Calculated properties

r²SCAN+rVV10 gives an unsupported (111) nanosheet comprising 5 cationic layers of orthorhombic Pca21-Hf<sub>0.5</sub>Zr<sub>0.5</sub>O<sub>2</sub> (polar c axis, alternating Hf and Zr planes, 1×2 supercell, 1 F⁻ adsorbed on the positive surface and 1 O replaced by F on the negative surface per 91 Å² cell) (remark: not checked against measurements) an average M–O_4c bond length on the negative polar face of 2.19 Å and a mean Bader charge on O atoms coordinated to 4 cations on the negatively poled surface of -1.33 e. r²SCAN+rVV10 predicts that an unsupported (111) nanosheet comprising 5 cationic layers of orthorhombic Pca21-HfO<sub>2</sub> (c as the polar axis, O exchanged for F on the negative surface and F⁻ adsorbed on the positive surface, 1 of each per 1×2 cell of area 90 Å²) (remark: not checked against measurements) has an average M–O_4c bond length on the negative polar face of 2.18 Å and a mean Bader charge on O atoms coordinated to 4 cations on the negatively poled surface of -1.33 e. r²SCAN+rVV10 predicts that an unsupported (111) nanosheet comprising 2 cationic layers of orthorhombic Pca21-ZrO<sub>2</sub> (P along c, 1 F⁻ adsorbed on the P+ surface and 1 F substituting for O on the P− surface per 46 Å²) (remark: not checked against measurements) has an average M–O_4c bond length on the negative polar face of 2.20 Å and a mean Bader charge on O atoms coordinated to 4 cations on the negatively poled surface of -1.33 e. r²SCAN+rVV10 predicts that a free-standing wurtzite (P6_3mc) ZnO(0001) slab with 2 cation layers (adsorption of OH⁻ at the positive polar face and H⁺ at the opposite face, each at an areal density of 2 per 36 Å², 2×2 cell) (remark: not checked against measurements) has a mean bond length of oxygen with 4 cation neighbours on the positively polarised face of 1.99 Å, a mean Bader charge of 4-coordinate oxygen at the positively polarised face of -1.26 e, a mean distance from OH to its 3 neighboring cations at the surface with positive polarization charge of 2.16 Å and an average net Bader charge of 3-fold cation-coordinated OH at the positive polar surface of -0.69 e.